ScGaN2 in P3m1, No. 156, +3% equibiaxial strain in (11-20); GGA-PBE; mean electron effective mass 0.20 m_e
Fe2O3 in R-3c, -4.5% biaxial strain in the (0001) plane; rigid-ion Morse (force field); energy relative to the unstrained cell 52.55 meV/atom; mean in-plane stress, positive in tension -20.71 GPa
FeCo2Ni4Au in Pmm2, No. 25; r²SCAN; net magnetic moment 1.2 μB/atom
MgHgI4 in P-4m2, +1.5% biaxial strain in the (001) plane; CHGNet 0.3.0+D3(BJ) (machine-learned potential) (remark: without LO-TO splitting); highest zone-center phonon frequency 266 cm-1